Computed values

amorphous InGaZnO_x (In/Ga/Zn molar ratio 1/1/2), In atom (bonded to 5 O; 2.96 Å from the defect) at an O vacancy holding one H (charge -1; as H on metal; the missing O was bonded to 2 Ga and 1 Zn; nearest metals In at 1.8 Å, Zn at 2.1 Å, Ga at 2.7 Å, In at 3.0 Å and Ga at 3.1 Å); r2SCAN (remark: not checked against measurements; a learned potential made the glass; it may ionize in a larger cell; metals trap two of the electrons, and in HSE06 such forms are almost never as stable as charge +1; without the cell's charged background, about 0.2 eV higher per unit of positive charge; with the core hole its sign may differ); In 1s BE shift (initial state only) vs. mean In BE of the defect-free film -0.64 eV; initial-state In 1s core-level shift (CLS) from the same atom's binding energy in the pristine structure -0.12 eV
gas-phase dissociation HfCp2H → HfCpH + Cp; B2GP-PLYP-D3(BJ)//ωB97X-D3(BJ) (remark: not checked against measurements; a ground state's spin is unsure; a structure keeps a stray imaginary mode); bond dissociation energy at 0 K 5.08 eV
intermetallic MgPd2 (Pnma), r2SCAN-relaxed structure, b < a < c; LAK; ballistic conductance per unit area across the (111) plane 0.412 ×10¹⁵ S/m²
amorphous In-Ga-Zn oxide (In:Ga:Zn = 2:2:1), Zn atom (bonded to 4 O; 3.16 Å from the defect) at interstitial H (charge -1; as H on metal; nearest metals In at 1.8 Å, In at 2.0 Å, Ga at 2.8 Å, In at 3.1 Å and Zn at 3.2 Å); r2SCAN (remark: such values missed their lab check; a learned potential made the glass; usually not the lowest form at this charge); C_Q(⁶⁷Zn) 29.0 MHz; asymmetry parameter of the nuclear quadrupole interaction 0.32
Ge(100)-p(2×2) + 6.3 O/nm², adsorbed on the bare buckled-dimer surface, reaction 1/2 O2(g) → O(surface), lateral cell area of 1.28 nm²; rev-vdW-DF2//r2SCAN+rVV10 (remark: r2SCAN+rVV10 missed its lab check on metals; a rebuilt layer, which a real surface needn't reach); mean energy change of the reaction on going from zero to this coverage -2.66 eV; mean ΔE_rxn from 3.1 nm⁻² up to this coverage -2.70 eV
an isolated pair of neutral Ge and Au atoms, lowest electronic state found, spin-unrestricted; scalar-relativistic r2SCAN (remark: spin-contaminated, so the true ground state's may differ); number of excess majority-spin electrons at a distance of 0.35 Å 1
D019 MoRh3 (P63/mmc); r2SCAN + SOC + Boltzmann transport (remark: the same calculation in r2SCAN missed its lab check); electron-phonon resistivity at 673 K along [100] 47.5 micro-ohm cm; c-axis phonon-limited resistivity at 673 K 46.4 micro-ohm cm; orientationally averaged phonon-limited resistivity at 673 K 47.1 micro-ohm cm
clean (100) surface of TiN, reaction [CH3S]* + Ru(tmm)(CO)3 → [CH3S]Ru(tmm)(CO)2* + CO (Ru(tmm)(CO)3 = tricarbonyl(trimethylenemethane)ruthenium) at a full inhibitor layer of methanethiol (bound by MeSH → CH3S* + ½ H2; 6.2 per nm²), 1.78 nm² periodic slab, gas held at 10 Pa; transition-state theory on r2SCAN+rVV10 (remark: not checked against measurements; an unconfirmed saddle; its electronic state is in doubt; with estimated vibrations); log10(k_−1/s⁻¹) for the reverse step at 250 °C 8.8
gaseous NiHCl; PW6B95-D3(BJ)//ωB97X-D3(BJ) (remark: the singlet is spin-contaminated, so the true gap may be twice this); singlet energy relative to the triplet 40.1 kJ/mol
diamond cubic Si (Fd-3m), As(Si)-Zn(Si) pair, charge +1, spin 1, about C3v symmetry, nucleus: Si with 3 Si at 2.33 to 2.35 Å and 1 Zn at 2.44 Å, 2.44 Å from the atom with the most spin, mean of 3 alike; HSE06 (remark: the ground state is unsure; probably depends on the cell's size; the isotropic part lacks core polarization); ²⁹Si A-tensor principal component of least magnitude -12.9 MHz; ²⁹Si principal hyperfine coupling constant (intermediate in magnitude) -14.1 MHz; ²⁹Si A-tensor eigenvalue of greatest magnitude -54.8 MHz
amorphous SiO2 with 4.1 OH per nm², C atom (in a molecule with no bond to the surface; bonded to 3 H and Ga; C-Ga 1.96 Å) of intact adsorbed GaMe3, coverage 0.69 per nm²; r2SCAN ΔSCF on r2SCAN+rVV10 geometries (remark: not checked against measurements; one small patch, and a learned potential made the glass; the surface is metastable, as it has a lower form); C 1s core-level shift relative to C bonded to 3 H and Ga in gas-phase GaMe3 -0.81 eV; initial-state part of the C 1s shift (relative to C bonded to 3 H and Ga in gaseous GaMe3) -0.14 eV; final-state (screening) part of the C 1s shift (relative to C bonded to 3 H and Ga in gaseous GaMe3) -0.67 eV
freestanding (010)-oriented monoclinic Hf0.5Zr0.5O2 (P21/c) thin film with a thickness of 6 cation layers, ordered in alternate Hf and Zr planes, 1×2 simulation cell, zero adsorbate coverage; r2SCAN+rVV10 (remark: the same calculation in HSE06 missed its lab check; the k-mesh can miss a band edge); ionization energy from the bulk VBM averaged over both surfaces 8.17 eV
bare tungsten(110), reaction MoO2Cl2 → MoOCl2* + O* at a full inhibitor layer of butanal (bound by butanal → C4H7O* + ½ H2; 4.0 per nm²), lateral cell area: 1.48 nm²; r2SCAN+rVV10 (remark: not checked against measurements; the inhibitors move aside, over an unknown barrier); ETS relative to the separated reactants -2.08 eV; ΔETS, inhibited minus uninhibited surface, each at its best site 2.94 eV; reaction energy before product desorption, relative to the separated reactants -2.19 eV
the aqueous cleavage of the Ge-O bond of Ge(OH)3-OSi(OH)3 (a cluster model of SiGe's oxide) by F⁻, 3 further explicit waters, etchant at 1 mol/L, associative path; ωB97M-V/C-PCM//B3LYP-D4 (remark: this method missed its lab check); complexation free energy at 25 °C (reactant complex minus separated reactants) -12.6 kJ/mol; ΔG‡(TS1) vs. separated reactants (Ge–F formation, 25 °C) -6.9 kJ/mol; Gibbs free energy change for forming the intermediate adduct from the separated reactants at 25 °C -27.8 kJ/mol; G(TS2) − G(separated reactants) for the Ge–O bond-breaking step at 25 °C 37.7 kJ/mol; ΔGPC relative to isolated reactants (T = 25 °C) -11.7 kJ/mol
splitting of an adsorbed CCCC molecule into 2 C2 adspecies on Ir(111); rev-vdW-DF2 (remark: not checked against measurements); ΔE_rxn (species adsorbed separately) 0.07 eV
N replacing one Se atom in isolated 1L puckered SnSe; HSE06 (remark: one charge is never the lowest in HSE06 (negative U); such values missed their lab check); (1+/0) level relative to the valence band maximum 0.42 eV; (1+/0) level's depth below the conduction band minimum 1.18 eV; (+1/0) charge transition level relative to the vacuum level -4.36 eV; (0/1-) level relative to the valence band maximum 0.33 eV; (0/1-) level's depth below the conduction band minimum 1.27 eV; (0/-1) charge transition level relative to the vacuum level -4.45 eV
amorphous Si3N4 surface with 4.3 NH2 nm⁻² and 4.3 NH nm⁻², reaction N-H* + HfCl4 → N-HfCl3* + HCl at a full inhibitor layer of acetylacetone (enol) (bound by Hacac + NH2* → C5H7O2* + NH3; 3.4 per nm²), less one molecule per cell,, 1.16 nm² periodic slab, gas held at 10 Pa; transition-state theory on r2SCAN+rVV10 (remark: not checked against measurements; from a constrained structure, not a true saddle; its edge-sharing tetrahedra may be unusually reactive; one patch of a glass that a learned potential made; the separated products may be too high; the slab has a lower form; with estimated vibrations); log10 of the net rate per site in s⁻¹ at 150 °C, ignoring competing reactions -8.0; log10 of the net rate per site in s⁻¹ at 250 °C, ignoring competing reactions -3.5; log10 of the net rate per site in s⁻¹ at 350 °C, ignoring competing reactions -2.2
cubic CsHgCl3 (Pm-3m), r2SCAN structure; r2SCAN + SOC + Boltzmann transport with a constant relaxation time (remark: the same calculation in r2SCAN missed its lab check on Hall coefficients for a constant mean free path; without dispersion, so weakly bound layers or chains may lie too far apart; its Fermi surface is small, so slight doping could change this greatly; it has a gap, or nearly one, in some functional, so may be no metal; may not be converged); ordinary low-field Hall coefficient RH at 295 K (negative for electrons) -954 ×10⁻¹⁰ m³/C
process HF + GeHF(GeH3)2 → GeF2(GeH3)2 + H2 in the aqueous phase, in pure water, 1 M undissociated molecules, continuum solvation only; ωB97M-V/C-PCM//B3LYP-D4 (remark: checked against only a few measurements); reaction Gibbs energy ΔrG at 25 °C -44.7 kJ/mol
reaction cyclo[C(CH(CH3)2)CHCH2C(CH3)CHCH]* → cymene* + H* on Ru(10-15), cymene: p-cymene; harmonic transition-state theory on RPBE//rev-vdW-DF2; log10 of the forward rate constant in s⁻¹ at 200 °C 9.2; log10 of the forward rate constant in s⁻¹ at 300 °C 9.9; log10 of the forward rate constant in s⁻¹ at 400 °C 10.4; common logarithm of the rate constant of the back reaction in s⁻¹ per site, at 300 °C and unit coverages 5.6
gas-phase electron-impact dissociative ionization e + ZnF(OH) → Zn(OH)⁺ + F + 2e; r2SCAN-D4//ωB97X-D3(BJ) (remark: not checked against measurements); thermodynamic threshold energy at 0 K 14.07 eV
m-phase Hf0.5Zr0.5O2 (P21/c) containing aluminum at 6.25% and tungsten at 3.12% of all cations, zero stress, one Zr15Hf14Al2WO64 special quasirandom structure (SQS); r2SCAN; average clamped static dielectric constant 19.3; minimum principal static dielectric constant (clamped, constant strain) 15.9; middle eigenvalue of the static dielectric tensor at fixed strain 20.0; ε_max^S (static, largest principal value) 22.1
one Fe atom on free-standing monolayer 1H-WS2 with two neighbouring S vacancies in the upper face; RPBE on r2SCAN+rVV10 geometries (remark: not checked against measurements); out-of-plane diffusion barrier across the sheet from the top side, from the landing site 3.71 eV; activation energy for passing through the sheet from below, starting from the landing site 1.95 eV
wurtzite InN, B(i) defect, chemical potentials referenced to the elemental phases; rev-vdW-DF2 with HSE06 band edges (remark: an unsure finite-size correction; a lower state may be missing; not checked against measurements); defect formation energy at mid-gap -1.38 eV; stable charge state q at midgap EF 3 e
gaseous NiCl2(NCMe), NCMe: acetonitrile; r2SCAN-D4//PBE0-D3(BJ); EBS − ET (broken-symmetry singlet vs triplet) 45.4 kJ/mol
intermetallic Rh2Ga9 (P2_1/c), r2SCAN-relaxed structure, b < a < c; r2SCAN + SOC + Boltzmann transport with a constant mean free path (remark: the same calculation in r2SCAN missed its lab check); nH(295 K) from the magnitude of the mean Hall coefficient 4.29 ×10²² cm⁻³; Hall mobility at 295 K normalized to a 1 nm mean free path 0.539 cm² V⁻¹ s⁻¹
bare copper(111), reaction RuO4 → RuO4* (between the inhibitors) at a full inhibitor layer of 1-hexyne (bound by BuCCH → C6H9* + ½ H2; 6.1 per nm²), lateral cell area: 1.48 nm²; optB88-vdW//r2SCAN+rVV10 (remark: not checked against measurements; the inhibitors move aside, over an unknown barrier); reaction energy before product desorption, relative to the separated reactants -1.07 eV
a-InGaZnO4 at a low density of 4.75 g/cm³, Zn atom (bonded to 4 O; 3.41 Å from the defect) at an O vacancy holding one H (charge -1; as H on metal; the missing O was bonded to 2 In, 1 Ga and 1 Zn; nearest metals Ga at 1.7 Å, Zn at 2.6 Å, In at 2.6 Å, In at 3.0 Å and Zn at 3.4 Å); r2SCAN (remark: such values missed their lab check; a learned potential made the glass; it may ionize in a larger cell; metals trap two of the electrons, and in HSE06 such forms are almost never as stable as charge +1; includes a lasting rearrangement of the glass); C_Q(⁶⁷Zn) 19.4 MHz; asymmetry parameter of the nuclear quadrupole interaction 0.58
Mo3Si (molybdenum silicide) (Pm-3n), O hopping between interstitial positions, at the top of the highest barrier on the 3D diffusion pathway, 4 Mo and 1 Si neighboring O; r2SCAN; net Bader charge of oxygen -1.28 e; O Bader volume 8.2 Å3
amorphous In-Ga-Zn oxide (In:Ga:Zn = 3:1:2), Ga atom (bonded to 5 O; 3.90 Å from the defect) at an O vacancy holding one H (charge -1; as H on metal; the missing O was bonded to 3 In and 1 Zn; nearest metals In at 1.7 Å, In at 2.1 Å, In at 2.5 Å, In at 2.7 Å and Zn at 3.7 Å); HSE06 on r2SCAN geometries (remark: such values missed their lab check; a learned potential made the glass; it may ionize in a larger cell; metals trap two of the electrons, and in HSE06 such forms are almost never as stable as charge +1); ⁷¹Ga NMR quadrupolar coupling parameter C_Q -20.9 MHz
2,2,6,6-tetramethyl-3,5-heptanedione (enol) adsorbed on bare Co(0001), molecularly adsorbed at 0.68 per nm²; r2SCAN+rVV10; d_min(C_ads-Co_surf) 1.99 Å; d_min(O_ads-Co_surf) 2.07 Å; largest C-O bond length change upon adsorption 0.113 Å; largest change in C-C bond length on adsorption 0.088 Å; largest O-H bond length change upon adsorption -0.057 Å
disordered RuO2 layer on Ru(0001), with 3.8 OH per nm² (a model of ruthenium's native oxide), reaction Ru(tmm)(CO)3 → Ru(tmm)(CO)2* + CO (Ru(tmm)(CO)3 = tricarbonyl(trimethylenemethane)ruthenium) at a full inhibitor layer of (dimethylamino)trimethylsilane (bound by SiMe3(NMe2) + H* → SiC3H9* + C2H7N; 2.5 per nm²), 1.57 nm² cell, gas at 10 Pa; transition-state theory on optB88-vdW//r2SCAN+rVV10 (remark: not checked against measurements; a surface atom is drawn up, over an unknown barrier; from a constrained structure, not a true saddle; its electronic state is in doubt; one patch of a glass that a learned potential made; the true top may be higher; with estimated vibrations); Arrhenius activation energy referenced to the adsorbed state at 250 °C 2.05 eV; decadic logarithm of the rate coefficient in s⁻¹ for reaction out of the adsorbed state at 250 °C -7.3; decadic logarithm of the reaction probability per incident molecule at 250 °C -19.6